ωB97M-V/SMD//B3LYP-D4 gives the Si-N bond-breaking reaction in wet etching of silicon nitride by aqueous HF plus H3O⁺ (cluster model Si(NH2)F2-NH2) (3 further explicit waters, etchant at 1 mol/L, its parts already together, associative path) (remark: this method missed its lab check; in ωB97M-V/SMD it lies below a neighboring minimum, so is no barrier from that side) a relative Gibbs energy of TS1 (Si-F bond forming and H transfer, 25 °C, separated reactants taken as zero) of 9.8 kJ/mol, a relative free energy of the second transition structure (H transfer) at 25 °C, with the sum of the isolated reactants set to zero of -61.1 kJ/mol and a Gibbs free energy of the fourth transition state (H transfer) relative to the separated reactants at 25 °C of -127.0 kJ/mol.
LC-ωPBE-D3(BJ)/SMD//B3LYP-D4 gives the Si–O bond-breaking step in the wet etching of SiO2 (modeled by the Si(OH)2F-OSiH3 cluster) by CH3COOH(aq) (3 further explicit waters, etchant at 1 mol/L, associative path) (remark: this method missed its lab check; in ωB97M-V/SMD it lies below a neighboring minimum, so is no barrier from that side) a Gibbs free energy of the first transition state (Si-O bond formation and 2 H transfers) relative to the separated reactants at 25 °C of 39.9 kJ/mol and a relative free energy of the second transition structure (H transfer) at 25 °C, with the sum of the isolated reactants set to zero of 65.7 kJ/mol.